Calculated properties

Task: estimate the optB88-vdW on rev-vdW-DF2 geometries result for an ordered monolayer of the thiol C8H18S (R-SH → RS* + H*, R = octyl, H* on a surface anion) on bare (100)-oriented MgO surface (3.79 molecules per nm², 1 per cell) (remark: not checked against measurements; protons moved, so the layer isn't quite the equation's product).
Answer: average reaction energy per adsorbate (uncoated surface and gas as reference, negative = favourable) -1.41 eV

Q: What does ωB97X-D3(BJ) give for the gas-phase oxidative addition Ir(Me-amd)(CO) + H2 → IrH2(Me-amd)(CO) (Me-amd: N,N'-dimethylacetamidinate)?
A: The hydrogen–hydrogen distance for the ruptured bond in the reaction product is 1.63 Å, the H–H Mayer bond order in the product (cleaved bond) is 0.08, the newly formed Ir–H bond distance in the product is 1.56 Å and the q_Hirshfeld(Ir) in the product is 0.11 e.

Q: What does r²SCAN+rVV10 give for the reaction O-Co(iPr-amd)* + NH3 → O-Co(NH2)* + HiPr-amd (co-reactant's ligand exchange; following O-H* + Co(iPr-amd)2 → O-Co(iPr-amd)* + HiPr-amd; the grafted Co is bonded to one O and one OH of the surface; iPr-amd = N,N'-diisopropylacetamidinato) on α-cristobalite SiO2(101) terminated by 4.9 non-geminal single silanol groups per nm² (1.63 nm² cell) (remark: the reference surface isn't in its lowest form; the reference surface relaxed to a lower form)?
A: The net charge of the reacting Co atom from Bader analysis of the transition state is 1.28 e and the net charge of the reacting H atom from Bader analysis of the transition state is 0.52 e.

Task: estimate the HSE06 on r²SCAN geometries result for an additional calcium atom in the amorphous Zn2SiO4 matrix (charge +2, Fermi level at mid-gap, mean over cells' lowest sites) (remark: not checked against measurements; a learned potential made the glass).
Answer: solution energy relative to a free Ca atom -7.41 eV

Task: estimate the ωB97M-V//ωB97X-D3(BJ) result for the gas-phase ion-pair formation e⁻ + Mo(NtBu)(NMe2) → Mo(NtBu)⁻ + NMe2⁺ (rearranged) + e⁻ (remark: not checked against measurements; far from the other functionals).
Answer: thermochemical onset at 0 K 8.41 eV

Task: estimate the HSE06 hybrid DFT result for V_{O}–V_{Y} in cubic yttrium oxide (Ia-3, cubic) (charge 0, spin 1/2, on the Y site with 6 O at a mean 2.28 Å, about C1 symmetry, nucleus: O with 4 Y at 2.28 to 2.32 Å, 2.81 Å from the atom with the most spin) (remark: this charge is never the stable one).
Answer: local p-channel spin population (PAW-sphere projection) 0.055 electrons

Q: What does HSE06 on r²SCAN geometries give for an O atom (bonded to 4 In at 2.12 to 2.23 Å) in amorphous In-Ga-O with In:Ga = 2:1 (defect-free, quenched sample 5) (remark: such values missed their lab check; a learned potential made the glass; the sign means little, as η is near 1)?
A: The ¹⁷O NMR quadrupolar coupling parameter C_Q is -1.64 MHz.

Q: What does HSE06 hybrid DFT give for wurtzite ZnS with Cd on 8.33% of the cation sites (stress-free, one quasi-random Zn44Cd4S48 cell) (remark: not checked against measurements)?
A: The a-axis lattice constant is 3.862 Å and the c-axis lattice parameter is 6.318 Å.

Q: What does r2SCAN meta-GGA give for an O atom (bonded to 2 In and 2 Ga; 3.69 Å from the defect) at an O vacancy holding one H (charge -1; as H on metal; the missing O was bonded to 2 In and 2 Ga; nearest metals Ga at 1.9 Å, In at 2.1 Å, In at 2.2 Å, Ga at 2.3 Å and Ga at 3.6 Å) in amorphous In-Ga-O with In:Ga = 1:1 (remark: such values missed their lab check; a learned potential made the glass; metals trap two of the electrons, and in HSE06 such forms are almost never as stable as charge +1)?
A: The ¹⁷O NMR quadrupolar coupling parameter C_Q is -2.46 MHz and the η (EFG) is 0.39.

Task: estimate the HSE06 hybrid DFT result for the point defect Fe_{Si} in 3C-silicon carbide (3C polytype, charge +2, spin 1, about Td symmetry, nucleus: Fe with 4 C at 1.91 Å, part of the defect and with the most spin) (remark: may be spin-contaminated).
Answer: site spin magnetisation (Voronoi-cell integration) 2.833 electrons, s-projected spin magnetization within the atom's PAW sphere 0.023 electrons, local p-channel spin population (PAW-sphere projection) -0.027 electrons and d-orbital spin population in the atom's PAW sphere 2.744 electrons

Task: estimate the DD-RSH-CAM result for P on O's site in HfZrO4 (Cmmm) (on the 4g site with 1 Hf + 2 Zr neighbours at a mean 2.10 Å).
Answer: minimum P–O interatomic distance in charge state +7 1.53 Å and P dopant offset from the lattice site at q = +7 1.85 Å

Task: estimate the r2SCAN meta-GGA result for an O atom (bonded to 2 In, 1 Ga and 1 Zn at 1.99 to 2.17 Å) in amorphous multicomponent oxide with In, Ga and Zn cations in a mole ratio of 4:1:1 (defect-free, quenched sample 5) (remark: such values missed their lab check; a learned potential made the glass; the sign means little, as η is near 1).
Answer: ¹⁷O NMR quadrupolar coupling parameter C_Q -2.00 MHz and η (EFG) 0.92

Task: estimate the transition-state theory on r²SCAN+rVV10 result for the reaction Si2Cl6(g) → Si2Cl5* + Cl* (dissociative adsorption) at the two atoms of one dimer (bare Si and bare Si) on otherwise Cl-covered Si(001)-2×1 (2.36 nm² cell) (remark: this method missed its lab check on barriers).
Answer: log10(k/s⁻¹) from the adsorbed state at 800 °C 9.7 and log10(k/s⁻¹) from the adsorbed state at 1000 °C 10.1

Q: What does r²SCAN ΔSCF on r²SCAN+rVV10 geometries give for an F atom (in F5W; bonded to W, and to Al of the surface; one of 3 alike) of the adsorbed product of the step WF6 → WF5* + F* on Al(111) (clean surface) (coverage 0.91 per nm²) (remark: its lab check passed, but had no case like this; the product may have lower forms)?
A: The F 1s binding energy (referenced to the Fermi level, calibrated to one measured line) is 685.43 eV.

Q: What does ωB97X-D3(BJ) give for the GeH2(OH)2 + H2O → GeH(OH)3 + H2 protolysis transition state in the gas phase (singlet path)?
A: The magnitude of the imaginary vibrational frequency is 1361 1/cm, the internuclear distance R(Ge–H) of the additional bond between the two reactant fragments is 1.99 Å, the order of the additional germanium-hydrogen bond between the two reacting species from Mayer analysis is 0.14 and the net charge of the first reactant fragment from Hirshfeld population analysis is -0.05 e.

Task: estimate the RPBE//rev-vdW-DF2 result for the reaction MoH2(EtCp)2* → MoH2(cyclo[C(CH2CH2)CHCHCHCH])(EtCp)* + H* on Mo(110) precovered with 9.1 H per nm² (1.75 nm² cell).
Answer: apparent activation energy relative to the gas-phase reactant -0.42 eV and transition-state destabilisation relative to the clean surface, both energies referenced to the gas (positive = less stable) 0.74 eV

Task: estimate the r²SCAN+rVV10 with HSE06 band edges result for the point defect I_{Se} in alpha-germanium selenide (Pnma, orthorhombic) (with the pure elements as reservoirs) (remark: not checked against measurements).
Answer: defect formation energy at mid-gap 0.92 eV and most stable charge state with the Fermi level at midgap 1 e

Task: estimate the HSE06 ΔSCF on r²SCAN geometries result for a Ga atom (with a share of the trapped electrons; neighbours O at 1.81, 1.89 and 1.91 Å; nearest metal In at 2.48 Å; 2.23 Å from the defect) at an O vacancy holding one H (charge -1; as H on metal; the missing O was bonded to 1 In and 2 Ga; nearest metals In at 1.8 Å, Ga at 2.0 Å, Ga at 2.2 Å, Ga at 3.3 Å and Ga at 3.5 Å) in amorphous In-Ga-O with In:Ga = 1:5 (remark: not checked against measurements; a learned potential made the glass; metals trap two of the electrons, and in HSE06 such forms are almost never as stable as charge +1; without the cell's charged background, about 0.2 eV higher per unit of positive charge).
Answer: ΔBE(Ga 2p) relative to the Ga mean in the defect-free film -0.54 eV

Q: What does DFT (PBEsol) give for Pd at the Σ5 (001) twist boundary in face-centred cubic Rh (one solute atom per 0.72 nm²) (remark: the same calculation in r2SCAN missed its lab check)?
A: The energy change on moving the solute from a substitutional site in bulk Rh to the most stable segregation site is -0.36 eV.

Q: What does DFT (PBEsol) give for Pt_{Ag}–V_{Ag} in face-centered cubic silver (in the lowest form on its migration path) (remark: a rival form or path lies close; this method missed its lab check)?
A: The Ω_rel is -7.6 Å3.

Q: What does rev-vdW-DF2 give for Al–H bond scission in AlH* to give Al* and H* on Al-terminated NiAl(100) (remark: this method puts whole depositions too far uphill)?
A: The reaction energy E_rxn, non-interacting separate adsorbates is -0.28 eV.

Task: estimate the r2SCAN meta-GGA result for Y on Ge's site next to a vacancy of O in α-quartz GeO2 (P3121) (charge +1).
Answer: Bader charge on a single Ge atom at 2.1 Å from the defect centre 2.47 e, average net Bader charge of 2 oxygen atoms at a distance of 2.2 Å from the defect centre -1.25 e, Bader charge on a single O atom at 2.3 Å from the defect centre -1.30 e, Bader charge on a single O atom at 2.8 Å from the defect centre -1.28 e, Bader charge on a single O atom at 3.1 Å from the defect centre -1.27 e and Bader charge on a single O atom at 3.3 Å from the defect centre -1.27 e

Q: What does CCSD(T)//ωB97X-D3(BJ) give for the gas-phase dipolar dissociation e⁻ + NbF5(AsH3) → NbF5⁻ + AsH3⁺ + e⁻ (remark: not checked against measurements)?
A: The thermochemical onset at 0 K is 8.19 eV.

Task: estimate the PBEsol + Landauer transport result for C substituting for Si at the (111) twin boundary in MnP-type NiSi (0.88 solute atoms per nm²) (remark: the same calculation in r2SCAN missed its lab check on pure metals' clean boundaries; may not be converged).
Answer: increase in resistance-area product over the clean boundary 0.070 fΩ m², area-specific resistance 1.54 fΩ m², 1 − T̄ (T̄ = mean electron transmission probability) 48.8 % and area-normalised Landauer conductance, G/A 0.3179 ×10¹⁵ S/m²